At the HSE06@PBE level, M'-lutetium tantalate (5 GPa) shows a calculated band gap of 6.0 eV. At the r2SCAN meta-GGA level, the ruthenium nickel germanide RuNiGe₂ (P2₁) (+0.5% biaxial strain parallel to (010)) shows a calculated band gap of 0.0 eV. According to HSE06 hybrid DFT, Cd₂Cl₃P₃Zr₂ (C2/m) has a calculated band gap of 1.5 eV. According to MS2, diamond-cubic germanium has a calculated band gap of 0.5 eV. At the HSEsol level, a sheet of Sc2Ge2S5 shows a calculated band gap of 1.5 eV. At the revPBE level, the tantalum niobium nitride TaNb₃N₄ (P6̄m2) shows a calculated band gap of 0.0 eV. At the DFT (PBEsol) level, the cadmium tantalum vanadium oxide CdTaVO₆ (P1̄) (P1̄ ordering, 67% unlike pairs) shows a calculated band gap of 2.3 eV. According to rev-vdW-DF2, ZrSn3S3Se5 (P3m1) has a calculated band gap of 0.5 eV. At the r2SCAN meta-GGA level, Sb5Sn (R32) shows a calculated band gap of 0.0 eV. According to HSE06 hybrid DFT, the hafnium tantalum oxide HfTaO₄ (P2₁/c) has a calculated band gap of 0.0 eV. At the rev-vdW-DF2 level, a nanosheet of Ge₄SSeTe₂ (biaxial strain ε∥ = +1%) shows a calculated band gap of 0.6 eV. At the HSE06@PBE level, a nanosheet of tin platinum sulfide SnPtS₄ (biaxial strain ε∥ = +2.4%) shows a calculated band gap of 2.2 eV.